DFT results

Within r2SCAN, Ga4Al3As7 (space group Cm) (Cm order with 43% unlike pairs) is found to have an energy relative to the Cm order with 48% unlike pairs of -0.260 meV/atom.